DFT results

MgCePd2P2 (P-3m1) / N12-SX / calculated minimum direct band gap 0.665 eV
C4H7BrINTe2 (Cc), at 3 GPa / MS-B86bl / calculated minimum direct band gap 1.895 eV
BeCd₆S₇ (R3m) / HSE06 / calculated minimum direct band gap 2.284 eV
Al₅N₃PAs (Imm2) / HSE06 / calculated minimum direct band gap 0.998 eV
antifluorite Mg₂C / GLLB-SC / calculated minimum direct band gap 2.504 eV
Ba₂LuInAu₂Te₆ (C2/m) / r²SCAN (remark: doubtful: the gap is so narrow that the bands may be crossed or inverted) / calculated minimum direct band gap 0.075 eV
CuAuBi₂Te₆ (Cm), +2.4% uniaxial strain along [001], other dimensions held / HISS+SOC (remark: doubtful: the gap is so narrow that the bands may be crossed or inverted) / calculated minimum direct band gap 0.138 eV
RbKNaSb (P6₃mc) / LDA / calculated minimum direct band gap 0.433 eV
Mg₂Zn₄Se₅Te (Cm), -1% biaxial strain in the (100) plane / GW (G₀W₀@r2SCAN) / calculated minimum direct band gap 2.443 eV
Sn₂HfCl₈ (C2/m) / r2SCAN+rVV10 / calculated minimum direct band gap 3.250 eV
tetragonal CaTiO₃ (I4/mcm), -1.5% uniaxial strain along [110] / evGW0@r2SCAN / calculated minimum direct band gap 4.452 eV; vs measured: unstrained CaTiO3 (orthorhombic perovskite, Pnma): smallest direct gap 3.5 eV (Gamma-Gamma, approximate)
Ag₃TlZrS₄ (P-43m), -0.5% biaxial strain in the (001) plane / optB88-vdW / calculated minimum direct band gap 2.489 eV
Ca2ZnO3 (P-3m1) / GW (G₀W₀@r2SCAN) / calculated minimum direct band gap 5.224 eV
Zn₃InAlSe₆ (R3) / r2SCAN+D3(BJ) / calculated minimum direct band gap 1.836 eV
Rb3TaTe4 (I-43m) / HSE06 / calculated minimum direct band gap 2.089 eV / elastic stiffness constant C11 23.96 GPa / elastic stiffness constant C12 3.61 GPa / elastic stiffness constant C44 -2.80 GPa
Zn2La3YO8 (Amm2) / HSE06 / calculated minimum direct band gap 2.042 eV / median photon energy of the optical transitions 9.410 eV